Simulation summary

r2SCAN-D4/SMD//B3LYP-D4 predicts that acid hydrolysis of the Si–N bond in the SiCN cluster model SiF$_3$-N(CH$_3$)SiH$_3$ by aqueous H$_3$O⁺ (3 further explicit waters, etchant at 1 mol/L, associative path) (remark: this method missed its lab check; the change with temperature is unreliable; ωB97M-V's Si-N barriers are far below those from measured etch rates) has a log10 of the Eyring rate per bond in s⁻¹ (80 °C, 1 mol/L of etchant) of 3.0 and a log10 of the Eyring rate per bond in s⁻¹ (160 °C, 1 mol/L of etchant) of 3.1. DD-RSH-CAM predicts that Sb-site P ($\mathrm{P_{Sb}}$) in stibnite antimony sulfide (on the 4c site with 6 S neighbours at a mean 2.84 Å) (remark: a lower state may be missing; a charge may not be stable) has a lowest stable charge of -2 e.